Calculations on a vacant Ge site near the interface between a SiO2 layer and the underlying Si0.75Ge0.25(001) held at the in-plane lattice constant of Si (6.1 Å from interface 2 on the Si0.75Ge0.25 side, at a site with 1 Ge and 3 Si nearest neighbours) with HSE06 hybrid DFT (remark: one site in one model; shallow levels aren't counted; a nearby site is lower; a lower state of another sort isn't counted) yield a stable charge state q at EF = EV (Si0.75Ge0.25) of 0.00 e and a q(EF = E_CBM), Si0.75Ge0.25 of -2 e.

With HSE06 hybrid DFT, we obtain for substitutional bismuth paired with a nitrogen interstitial in diamond cubic silicon [Fd-3m, No. 227] (total spin moment of 1 μB in the +1 charge state and 0 μB in the 0 charge state) (remark: other motions may carry the capture; such barriers missed their lab check, and real ones can be far lower) a ΔEb for e⁻ capture (Marcus), initial charge state +1 of 0.13 eV.